Simulation summary

At the r2SCAN+rVV10 with HSE06 band edges level, monoclinic Ni3Sn4(100)/α-CdP2(100) (remark: this method failed a lab check: a barrier's change between two metals on one substrate) shows an electron barrier of 1.34 eV and a hole barrier of 0.781 eV.

Experiment gives the interface of GaSb with AlSb a conduction band offset of 0.5 eV (in size, superlattice, photoemission) and a valence band offset of 0.39 eV (in size, (100) face, AlSb on GaSb(100), photoemission). According to HSE06 + SOC, the AlSb/GaSb interface, coherently strained to (001)-oriented GaSb has an electron barrier from the first layer into the second of -0.420 eV, a hole barrier from the first layer into the second of -0.447 eV, a computed first layer's gap of 1.46 eV and a computed second layer's gap of 0.589 eV.

At the r2SCAN+rVV10 level, Fm-3m MnO(100) on P42/mnm TiO2(110) shows a work of separation of 0.940 J/m², a shortest distance across of 2.05 Å and an interface dipole of -1.56 eV.

According to r2SCAN meta-GGA, ScHf6N8 (Fm-3m, #225) has a density of 11.30 g/cm³, an energy above competing phases of 28 meV/atom, a cohesive energy of 7.29 eV/atom and a states at Fermi level of 0.12 per eV per atom.

At the r2SCAN+rVV10 with HSE06 band edges level, wurtz-stannite Cu2ZnSiS4(010) on anti-Ruddlesden-Popper Ca4P2O(110) shows a valence offset (film less substrate) of -1.62 eV and a conduction offset (film less substrate) of -0.958 eV.

According to r2SCAN meta-GGA, DyCu2Al5 (Immm) has a formation energy of -0.38 eV per atom.

At the r2SCAN+rVV10 with HSE06 band edges level, cubic BaMoO3(110)/cubic CdS(110) (remark: this method failed a lab check: a barrier's change between two metals on one substrate) shows an electron barrier of -0.348 eV and a hole barrier of 2.46 eV.

According to r2SCAN+rVV10 with HSE06 band edges, Pnma MoO3(100) on Fm-3m SnTe(110) has a valence offset (film less substrate) of -3.27 eV and a conduction offset (film less substrate) of -0.319 eV.